| formula | symmetry | functional | remark | result |
|---|---|---|---|---|
| PtGeS | P2_13, #198 | r²SCAN+rVV10 | - | bulk modulus 153 GPa |
| Sc3VO | P4/mmm, #123 | r²SCAN, for the best-conducting or the mean polarisation | above a zero of ε1 at 0.32 eV that is too damped to count | first plasmon energy E_p (best-conducting or mean polarisation) 8.42 eV |
| Ge7S8 | Imm2, #44 | r²SCAN+D4 | - | net magnetization 0.00 μB/atom |
| Mn2FeSi6 | P4/mmm | r2SCAN | - | maximum on-site magnetic moment 0.74 μB; μ_0M 0.00 T; magnitude of the spin polarisation of the Fermi-level density of states 0.00 %; E(lowest non-FM order) − E(FM) -5 meV per magnetic atom |